Simulation summary

According to BLYP, a (110)-oriented surface of BaMg3La2 (space group P4/mmm) (11.3 Å thick film) has a work function of 1.7 eV.

At the r²SCAN+SOC level, a (110)-oriented surface of V2Pt3 (space group I4/mmm) (7.6 Å thick film) shows a work function of 4.9 eV.

At the DFT-HSE06 level, a (100)-oriented surface of SrCo2Sb2 (space group I4/mmm) (8.6 Å thick film) shows a work function of 4.4 eV.

At the PBEsol+SOC level, a (100)-oriented surface of NpPd2Ge2 (space group I4/mmm) (4.1 Å thick film) shows a work function of 4.3 eV.

At the BEEF-vdW level, the (100) surface of PtNi3Al4 (space group I4/mmm) (6.2 Å film) shows a work function of 4.9 eV.

According to DFT-r2SCAN, the (100) surface of Mg2ScSn3 (space group Cmmm) (9.0 Å film) has a work function of 3.9 eV.

According to DFT-PBEsol, a (11-20)-oriented surface of MnFePdNi (space group P3m1) (7.7 Å thick film) (remark: doubtful) has a work function of 4.4 eV.

According to DFT-r2SCAN, a (101)-oriented surface of Ti4NbGe3 (space group I4/mcm) (11.3 Å thick film) has a work function of 3.8 eV.

At the DFT-HSE06 level, a (010)-oriented surface of BaCo2Ga5 (space group Immm) (6.9 Å thick film) shows a work function of 3.8 eV.

According to DFT-PBEsol, a slab model of the (110) surface of ordered Zr0.5Ti0.5Pd (~13 Å thick, indexed on the ordered crystal's axes, outermost Pd replaced by Ni) has a work function of 3.7 eV.

At the DFT (LDA) level, a nanosheet of TaPt2S2Se4 (space group Cm) (2 layers thick) (remark: doubtful) shows a work function of 5.1 eV.

According to DFT-HSE06, a (110)-oriented surface of Ru2CoNi2Al5 (space group P4mm) (8.3 Å thick film) has a work function of 4.9 eV.

At the DFT-HSE06 level, a (001)-oriented surface of SrMg4Ag2 (space group P4_2/mnm) (4.6 Å thick film) (remark: doubtful) shows a work function of 3.4 eV.

According to DFT-r2SCAN, a (010)-oriented surface of W2Mo13 (space group P-1) (12.8 Å thick film) (remark: doubtful: a label or description may not fit the structure that was computed) has a work function of 4.1 eV.

At the DFT-r2SCAN level, a (001)-oriented surface of Ta5NbMo6 (space group Immm) (13.5 Å thick film) shows a work function of 4.7 eV.

At the DFT-r2SCAN level, a (110)-oriented surface of VPd2Au2 (space group I4/mmm) (5.9 Å thick film) shows a work function of 4.9 eV.

At the r²SCAN+D3(BJ)-ATM level, a (110)-oriented surface of VAgAl2 (space group P4/mmm) (5.8 Å thick film) (remark: doubtful) shows a work function of 4.3 eV.

At the DFT-r2SCAN level, a (110)-oriented surface of AuNiSb (space group F-43m) (4.2 Å thick film) shows a work function of 4.7 eV.

At the r²SCAN+SOC level, a (001)-oriented surface of HfTaGe (space group P4/nmm) (22.2 Å thick film) shows a work function of 2.9 eV.

At the BEEF-vdW level, a (100)-oriented surface of ZrAu2 (space group I4/mmm) (8.9 Å thick film) shows a work function of 4.4 eV.

At the mTASK level, a (001)-oriented surface of KGa (space group Pnma) (12.7 Å thick film) shows a work function of 1.3 eV.

At the r²SCAN+D3(BJ) level, a (100)-oriented surface of InBi (space group P4/nmm) (4.9 Å thick film) (remark: doubtful) shows a work function of 4.1 eV.

According to r²SCAN+SOC, the (010) surface of Pu (space group Fddd) (12.4 Å film) has a work function of 3.2 eV.

At the DFT-r2SCAN level, the (010) surface of In4AsSb3 (space group C2/m) (6.2 Å film) shows a work function of 4.4 eV.